First-principles data

formula; space group; case; functional; number of surviving Al vacancies; number of surviving Sb vacancies; final N_int + N_off-site + N_antisite; number of replacement atoms (excluding antisites); final PKA displacement [Å]
AlSb; F-43m; recoiling Sb atom, bonded to 4 Al, 144-atom cell at 0 K, kicked about 3° off [111], 68° from pointing at a bonded neighbour, on a line that passes 2.3 Å from the Al atom 4.6 Å ahead, one trajectory after a recoil of 13.1 eV; r²SCAN molecular dynamics; 1; 0.00; 2; 0.00; 5.2